Calculated properties

| Crystal | Symmetry | Method | Remark | Heat of formation [eV/atom] |
|---|---|---|---|---|
| Ge2SrTe3 | P-3m1 | DFT-LDA | - | -0.58 |
| GaN4ScY2 | Pmmm | DFT-LDA | - | -1.76 |
| CaGeSi | Imma | PET-OMAD-S (machine-learned potential) | - | -0.37 |
| Be4KLi2NaPSb3 | Cm | r2SCAN meta-GGA | - | -0.34 |
| InGa3P2Bi2 | Amm2 | optB86b-vdW | doubtful: it includes the strain energy of another functional's geometry | -0.03 |
| LaYCoNiSe6 | R3 | r2SCAN meta-GGA | - | -1.11 |
| Br4In2Se | I4/mmm | PET-OMat-S (machine-learned potential) | - | -0.56 |
| CdCuSr2 | R3m | r2SCAN meta-GGA | - | -0.14 |